DFT results

[PBEsol] YCo3 (R-3m): formation energy = -0.16 eV/atom
[PBEsol] Mn3FeCo2Ni6 (Pmm2), (001) biaxial strain, ε = +1%: density of states within about 0.4 eV of the Fermi level = 1.247 states/eV per atom, spin polarisation near the Fermi level = 14.08 %, largest spin moment on one atom = 2.788 μB, energy relative to the unstrained cell = 2.974 meV/atom, mean in-plane stress, positive in tension = 4.346 GPa
[SG4] BaLa2SnO6 (R-3): elastic Debye temperature = 327.0 K
[SCAN] NaBe4Bi3 (R-3m): theoretical band gap = 0.00 eV